LAK on r2SCAN geometries gives an O atom (bonded to 4 Zn; 2.66 Å from the defect) at interstitial H (charge -1; as a hydroxyl; nearest metals Zn at 2.3 Å, Zn at 2.4 Å, Zn at 2.5 Å, Zn at 2.5 Å and Zn at 2.5 Å) in amorphous In-Zn oxide (In:Zn = 1:3) (remark: such values missed their lab check; a learned potential made the glass; it may ionize in a larger cell; metals trap two of the electrons, and in HSE06 such forms are almost never as stable as charge +1) a ¹⁷O quadrupole coupling constant (C_Q) of 1.87 MHz. rev-vdW-DF2 predicts that the fragmentation of adsorbed SiCl<sub>4</sub> into adsorbed SiCl<sub>3</sub> and one chlorine adatom on the Si-terminated (112) face of tetragonal WSi<sub>2</sub> with silicon predeposited at an areal density of 14.5 atoms/nm² (periodic surface cell of 1.24 square nanometres) (remark: this method missed its lab check on clean surfaces' barriers; the surface itself rearranges; the search may have missed a lower arrangement of the layer; the saddle is mainly another motion than the bond's breaking) has a reverse barrier height, E<sub>b</sub>,rev, from products at infinite separation on the surface of 2.08 eV.